Within HSEsol, Co10 Fe1 Ni1 in Pmm2 (pressurized to 15 GPa) is found to have a net moment of 1.81 μB per atom.

Ce1 In1 Li2 in P4/mmm (+3% shear deformation between [001] and [100]) was studied in MS0, where its density of states within about 0.2 eV of the Fermi level equals 1.130 states/eV per atom, its mean Fermi velocity equals 2.596 10⁵ m/s and its energy relative to the unstrained cell equals 2.117 meV/atom.